{"compound": "InPt3La2Ge4", "space_group": "P-4m2", "method": "r2SCAN", "density of states at the Fermi level with spin-orbit coupling [per eV per atom]": 0.31}
{"compound": "Ga5Au5Ba2", "space_group": "Amm2", "method": "r2SCAN", "density of states at the Fermi level with spin-orbit coupling [per eV per atom]": 0.27}
{"compound": "GaNi12Sb3", "space_group": "P4/mmm", "method": "r2SCAN", "density of states at the Fermi level with spin-orbit coupling [per eV per atom]": 0.54}
{"compound": "HfNiIrZn", "space_group": "I-4m2", "method": "r2SCAN", "density of states at the Fermi level with spin-orbit coupling [per eV per atom]": 0.30, "E_coh (SOC) [eV/atom]": 5.23}
{"compound": "Sc5IrPt2", "space_group": "Pbam", "method": "r2SCAN", "density of states at the Fermi level with spin-orbit coupling [per eV per atom]": 0.63, "E_coh (SOC) [eV/atom]": 5.60}
{"compound": "SnInPdRh", "space_group": "F-43m", "method": "r2SCAN", "density of states at the Fermi level with spin-orbit coupling [per eV per atom]": 0.44}
{"compound": "BiAg2Mg2", "space_group": "P4/mbm", "method": "r2SCAN", "density of states at the Fermi level with spin-orbit coupling [per eV per atom]": 0.46}
{"compound": "Tl2GeAs2Te6", "space_group": "P-3", "method": "r2SCAN+rVV10", "density of states at the Fermi level with spin-orbit coupling [per eV per atom]": 0.09}
{"compound": "Pt6MgSb", "space_group": "P4/mmm", "method": "r2SCAN", "density of states at the Fermi level with spin-orbit coupling [per eV per atom]": 0.45}
{"compound": "GaInAuCa", "space_group": "Amm2", "method": "r2SCAN", "density of states at the Fermi level with spin-orbit coupling [per eV per atom]": 0.27}
{"compound": "Cu3Sb2", "space_group": "Ibam", "method": "r2SCAN", "density of states at the Fermi level with spin-orbit coupling [per eV per atom]": 0.40}
{"compound": "Sn2Ag6Ba", "space_group": "P4/mmm", "method": "r2SCAN", "density of states at the Fermi level with spin-orbit coupling [per eV per atom]": 0.29}